Simulation summary

- rhombohedral GaScO3 (R32), under biaxial strain of +1.2% in the (0001) plane: DFT (PBE) out-of-plane strain ε⊥ for the (0001) orientation -1.006 %
- rhombohedral TiHfMn2O6 (R3), under biaxial strain of -1% in the (0001) plane: DFT-LDA out-of-plane strain ε⊥ for the (0001) orientation 1.010 %
- GaAl2N3 (P-3m1), +1.2% biaxial strain in the (0001) plane: DFT (PBE) out-of-plane strain ε⊥ for the (0001) orientation -0.275 %
- trigonal MoReS2Te2 (P3m1), under biaxial strain of +0.8% in the (0001) plane: PBE+D3(BJ) out-of-plane strain ε⊥ for the (0001) orientation -0.544 %